First-principles data

titanium ruthenium antimonide Ti2Ru3Sb2 in R3m, (11-20) facet, 8.7 Å thick film | r2SCAN | γ_surf 1.80 J m-2
RuB (ruthenium monoboride) in P63/mmc, (10-10) facet, 12.3 Å thick film | HSE06 (remark: doubtful: it includes the strain energy of another functional's geometry) | γ_surf 2.40 J m-2
NaNpCO5 in Pmn21, (100) surface, 7.3 Å film | r2SCAN (remark: doubtful: the cell isn't fully relaxed) | γ_surf 1.11 J m-2
tantalum nickel phosphide TaNiP in Pnma, (100) facet, 6.0 Å thick film | PBEsol | γ_surf 2.76 J m-2
Ti2MoCu in Fm-3m, (110) surface, 4.3 Å film | EAM (force field) | γ_surf 1.60 J m-2
lithium lutetium telluride LiLuTe2 in R-3m, (11-20) facet, 6.3 Å thick film | r2SCAN | γ_surf 0.74 J m-2
Sc-Ru-Ga compound Sc6RuGa2 in P-62m, (10-10) facet, 6.6 Å thick film | r2SCAN+SOC (remark: doubtful: it includes the strain energy of another functional's geometry) | γ_surf 1.39 J m-2
Ru-Rh-Pt compound RuRh2Pt6 in C2/m, (100) facet, 8.2 Å thick film | PBEsol | γ_surf 2.48 J m-2
Ba-Zn-Al compound BaZnAl2 in R-3m, (11-20) facet, 8.6 Å thick film | r2SCAN | γ_surf 0.65 J m-2
Mn-Ir compound MnIr3 in Pm-3m, (111) facet, 6.5 Å thick film | HSE06 (remark: doubtful: it includes the strain energy of another functional's geometry) | γ_surf 2.08 J m-2
AuSbS2 in P-1, (001) surface, 11.9 Å film | HSE12 (remark: doubtful: it includes the strain energy of another functional's geometry) | γ_surf 0.15 J m-2
Ca-Ag-In compound CaAg3In in I4mm, (100) facet, 8.2 Å thick film | r2SCAN | γ_surf 0.77 J m-2
Y-Rh-In compound Y3Rh2In in P4/mmm, (110) facet, 4.8 Å thick film | PBEsol | γ_surf 1.09 J m-2
La-Ni-Al compound LaNi2Al5 in Immm, (010) facet, 17.5 Å thick film | HSE12s+SOC (remark: doubtful: it includes the strain energy of another functional's geometry) | γ_surf 1.71 J m-2
orthorhombic calcium ferrate(IV), (100) facet, 7.9 Å thick film | r2SCAN | γ_surf 1.01 J m-2
IrNiSi in P4/nmm, (001) surface, 11.9 Å film | LDA (remark: doubtful: it includes the strain energy of another functional's geometry) | γ_surf 2.57 J m-2
Sr3Pd2As3 in Cmcm, (010) surface, 11.2 Å film | r2SCAN | γ_surf 0.64 J m-2
Ag-Al compound Ag2Al in C2/c, (001) facet, 4.6 Å thick film | HSE06 (remark: doubtful: it includes the strain energy of another functional's geometry) | γ_surf 0.79 J m-2
MgHfSb in P4/nmm, (001) surface, 7.3 Å film | HSE06 (remark: doubtful: it includes the strain energy of another functional's geometry) | γ_surf 0.60 J m-2
calcium ruthenium silicide Ca2RuSi2 in C2/m, (010) facet, 6.4 Å thick film | r2SCAN+rVV10 (remark: doubtful: it includes the strain energy of another functional's geometry) | γ_surf 1.47 J m-2
PbS2 (lead disulfide) in Pnnm, (100) facet, 10.8 Å thick film | MACE-MPA-0 (machine-learned potential) | γ_surf 0.35 J m-2
Sr2NiCu in R3m, (11-20) surface, 8.3 Å film | PBEsol | γ_surf 0.76 J m-2
Pt-Ni-Cu compound PtNi2Cu3 in Cm, (010) facet, 6.5 Å thick film | MACE-MPA-0 (machine-learned potential) | γ_surf 1.81 J m-2
Ba-Sr-Pd compound Ba2Sr3Pd in Immm, (100) facet, 8.8 Å thick film | HSEsol (remark: doubtful: it includes the strain energy of another functional's geometry) | γ_surf 0.46 J m-2
Pd-Ag compound PdAg5 in Cmmm, (100) facet, 4.0 Å thick film | PBEsol | γ_surf 1.26 J m-2
strontium nickel germanide Sr2NiGe in R3m, (11-20) facet, 10.5 Å thick film | PBEsol | γ_surf 0.74 J m-2
U2SbN2 in P-3m1, (11-20) facet, 5.7 Å thick film | LDA (remark: doubtful: it includes the strain energy of another functional's geometry) | γ_surf 1.54 J m-2
Sr-Ca-Zn compound SrCa3Zn2 in P4/mmm, (110) facet, 10.5 Å thick film | r2SCAN | γ_surf 0.55 J m-2
lead tin selenide Pb3Sn2Se5 in R-3m, (11-20) facet, 4.3 Å thick film | LDA (remark: doubtful: it includes the strain energy of another functional's geometry) | γ_surf 0.34 J m-2
Co-Cu-Al compound Co2CuAl3 in P4/mmm, (110) facet, 6.0 Å thick film | SOGGA (remark: doubtful: it includes the strain energy of another functional's geometry) | γ_surf 2.23 J m-2
SrCo2Ga5 in Immm, (100) surface, 9.9 Å film | HSE06 (remark: doubtful: it includes the strain energy of another functional's geometry) | γ_surf 1.26 J m-2
Zn5S3Se2 in Imm2, (100) facet, 7.7 Å thick film | r2SCAN | γ_surf 0.48 J m-2